Calculated properties

rhombohedral perovskite LAO was studied in DFT-PBE, where its hole conductivity effective mass (directional harmonic mean) equals 1.652 m₀.
Within WC, ZnCdS₂ (P3m1, no. 156) is found to have a cell volume per atom of 21.9 A^3/atom.